Simulation summary

r²SCAN+U run on K4TlNp3O12 [Im-3m] finished: Tl 6s partial density of states at the Fermi level per eV per Tl atom = 0.16, Tl 6p partial density of states at the Fermi level per eV per Tl atom = 0.00, Np 6d partial density of states at the Fermi level per eV per Np atom = 0.004, Np 5f partial density of states at the Fermi level per eV per Np atom = 0.069, O 2p partial density of states at the Fermi level per eV per O atom = 0.005
r2SCAN run on B6 Co21 Ge2 [Fm-3m] finished: Co 3d partial density of states at the Fermi level per eV per Co atom = 0.93, Ge 4s partial density of states at the Fermi level per eV per Ge atom = 0.093, Ge 4p partial density of states at the Fermi level per eV per Ge atom = 0.17, B 2p partial density of states at the Fermi level per eV per B atom = 0.19
r2SCAN run on Au4 Na4 Rb3 [Immm] finished: Au 5d partial density of states at the Fermi level per eV per Au atom = 0.013
r2SCAN run on Au1 N3 Sc4 [P63/mmc] finished: Au 5d partial density of states at the Fermi level per eV per Au atom = 0.068, Sc 3d partial density of states at the Fermi level per eV per Sc atom = 0.44, N 2p partial density of states at the Fermi level per eV per N atom = 0.050